r2SCAN gives Ba₄Sr₃Ag [#123] a volume of 54 Å3/atom. r²SCAN with HSE06 band edges predicts that interstitial O in tetragonal scheelite BiVO4 [I41/a] (in the growth that favours it most) (remark: further charges may be stable) has a formation energy (EF = Eg/2) of 2.51 eV.